DFT results

Al₄Zr₃O₁₂ (aluminum zirconium oxide) (R3̄) was studied in r2SCAN, where its V/N equals 10.5 A^3/atom. The neutral Y vacancy in Y₂Sn₃Sb (yttrium tin antimonide) (I4₁/amd) (supercell size: 24 atoms, reference: pure elements) was studied in r2SCAN, where its defect formation energy equals 3.68 eV. Within TM, the (110) facet of intermetallic Ba₃Au (Cmcm) (slab thickness = 8.4 Å) is found to have a calculated band gap of 0.00 eV. FrK2Ag3Bi2 (R-3m) was studied in r2SCAN, where its directional harmonic mean hole mass ⟨1/mh*⟩⁻¹ equals 0.485 m₀, its modulus of rigidity (Hill average) equals 10.55 GPa, its Young's modulus E in the Hill approximation equals 26.67 GPa, its single-crystal elastic constant C11 equals 31.86 GPa, its single-crystal elastic constant C12 equals 12.81 GPa and its single-crystal elastic constant C13 equals 13.43 GPa. The (101) facet of In₂Ba₃O₄S₂ (I4/mmm) (slab thickness = 4.2 Å) was studied in r2SCAN, where its surface energy σ equals 0.79 J m-2. Within r2SCAN, the (110) facet of intermetallic Sc₃NiZn₂ (P4/mmm) (slab thickness = 4.6 Å) is found to have a ⟨dNN⟩ of 2.631 Å, a film thickness measured between the outermost atomic centers of 2.571 Å and a shortest interatomic distance d_min of 2.467 Å. Within HSE06, the neutral Si vacancy (site 2 of 3) in Mn₃Fe₈Si₅ (manganese iron silicide) (Pm3̄m) (supercell size: 32 atoms, reference: pure elements) (remark: doubtful: it includes the strain energy of another functional's geometry) is found to have a defect formation energy of 2.48 eV. Ti3Cu2O (P4132) was studied in PBEsol+DMFT, where its largest lasting magnetic moment of any d shell in the paramagnetic regime equals 0.279 Bohr magnetons and its instantaneous d-shell moment (maximum over sites) equals 1.645 Bohr magnetons. Within PET-OMat-S (machine-learned potential), intermetallic TaNb₃Ni₈Cu₄ (Fmm2) is found to have a K0 of 195 GPa. Bi on the Ti site (site 1 of 2) in hexagonal barium metatitanate (substitution level 1/6) was studied in HISS (remark: doubtful), where its calculated largest spacing between adjacent energy levels near the Fermi level equals 1.252 eV. Measurements on undoped BaTiO3 (tetragonal, P4mm) find a band gap of 3.2 eV. The neutral Sc vacancy in Mg₂ScTaO₆ (magnesium scandium tantalum oxide) (R3) (periodic cell with 40 atoms) was studied in r²SCAN+D3(BJ), where its total magnetic moment per cell equals 3 Bohr magnetons and its highest spin moment of any atom equals 0.721 Bohr magnetons. Within r2SCAN, intermetallic Hf₂PdCu (P4/mmm) is found to have a V/N of 17.4 A^3/atom. Hf₃TiO₈ (hafnium titanium oxide) (Immm) was studied in PBEsol, where its Debye temperature derived from elastic moduli equals 513.4 K. The (112̄0) facet of Cs₃GaF₆ (cesium gallium fluoride) (R3̄) (slab thickness = 10.1 Å) was studied in LDA (remark: doubtful: it includes the strain energy of another functional's geometry), where its surface energy σ equals 0.34 J m-2. Within r2SCAN, Sc₆RhAs₂ (scandium rhodium arsenide) (P6̄2m) is found to have a lattice constant a of 7.385 Å, a unit cell dimension c of 3.838 Å, a ρ of 4.787 g/cm³, a ⟨dNN⟩ of 2.798 Å and a shortest interatomic distance d_min of 2.669 Å. The (112̄0) facet of ZnHgSeTe (P3m1) (slab thickness = 4.3 Å) was studied in PBEsol, where its CBM depth below vacuum equals 3.61 eV.